| Crystal | Symmetry | Theory | Remark | ΔE vs. FCC [meV atom⁻¹] |
|---|---|---|---|---|
| body-centered cubic platinum | - | MEAM (force field) | - | 275.8 |
| Au | R-3m | AM05 | doubtful | 0.44 |